r²SCAN predicts that orthorhombic ZrMnSi (space group Pnma, no. 62) has a mass density of 5.93 g/cm3, a decomposition energy (negative if stable) of -78 meV/atom, an E_coh of 5.29 eV per atom and a density of states at the Fermi level of 0.25 per eV per atom.